DFT results

| Crystal | Case | Functional | Remark | Log10 of the forward rate constant in s⁻¹ (200 °C) | Log10 of the forward rate constant in s⁻¹ (300 °C) | Log10 of the forward rate constant in s⁻¹ (400 °C) |
|---|---|---|---|---|---|---|
| bond scission in NH2* giving NH* + H* on Si-terminated tetragonal MoSi2(112) after adsorption of an additional 16.9 Si atoms nm⁻² | surface cell area 1.24 nm² | harmonic transition-state theory on r2SCAN+rVV10//rev-vdW-DF2 | the same calculation in rev-vdW-DF2 missed its lab check on clean surfaces' barriers; the surface itself rearranges; the layer rearranges into a lower form than its reference; the layer has a lower arrangement that the search missed; counts from the reactant's rearranged layer | 0.6 | 2.7 | 4.2 |
| Si2H6* → 2 SiH3* on F-precovered Mo(110) (7.1 F/nm²) | surface cell area 1.12 nm² | harmonic transition-state theory on rev-vdW-DF2 | this method missed its lab check on clean surfaces' barriers; the layer rearranges into a higher form than its reference, and a lower one may exist; an adsorbate has partly split; an adsorbed state may be short-lived; it may split as it lands; no saddle, and the path may rise further | 9.4 | 10.0 | 10.4 |
| reaction Rh(C2H4)2(Cp)* → Rh(cyclo[CCHCHCHCH])(C2H4)2* + H* on Rh(111) precovered with 7.6 CO per nm² | surface cell area 1.57 nm² | harmonic transition-state theory on r2SCAN+rVV10//rev-vdW-DF2 | the same calculation in rev-vdW-DF2 missed its lab check on clean surfaces' barriers; the slab's lower magnetic state isn't used; may be too fast, as any rise to the separated fragments isn't counted | 3.9 | 5.5 | 6.7 |
| the reaction Ir(MeCp)(cod)* → Ir(cyclo[C(CH2)CHCHCHCH])(cod)* + H* on Ir(111) precovered with 5.0 O per nm² | 1.61 nm² cell, cod: 1,5-cyclooctadiene | harmonic transition-state theory on RPBE//rev-vdW-DF2 | may be too fast, as any rise to the separated fragments isn't counted; the reactant is unbound in this method, so this means little | 3.7 | 5.4 | 6.5 |